{"compound": "KCu3Sb2", "space_group": "#12", "method": "r²SCAN", "volume [A^3/atom]": 21.9}
{"compound": "ZnAlPSe", "space_group": "#160", "method": "HSE06+D3", "volume [A^3/atom]": 20.9}
{"compound": "BaSnF6", "space_group": "#148", "method": "r2SCAN+rVV10", "volume [A^3/atom]": 14.2}
{"compound": "ZnSnAsP", "space_group": "Cc", "method": "r²SCAN", "volume [A^3/atom]": 23.9}